First-principles data

TASK gives C on O's site with added H near the interface of amorphous HfO2 on amorphous InGaZnO4 (1.0 Å into the amorphous InGaZnO4 from interface 2) (remark: one site in one model; shallow levels aren't counted; the passivant doesn't stay bonded at the defect; includes a wider rearrangement of the stack) a stable charge with the Fermi level at the VBM of amorphous InGaZnO4 of 7 e and a stable charge with the Fermi level at the CBM of amorphous InGaZnO4 of -1 e.
DFT-HSE06 predicts that N-decorated O vacancy near the interface of amorphous SiO2 on amorphous InGaZnO4 (z = 1.3 Å into amorphous InGaZnO4, with z = 0 at interface 1) (remark: one site in one model; shallow levels aren't counted; the passivant doesn't stay bonded at the defect; includes a wider rearrangement of the stack; a more oxidized form may be more stable) has a stable charge with the Fermi level at the VBM of amorphous InGaZnO4 of 5 e.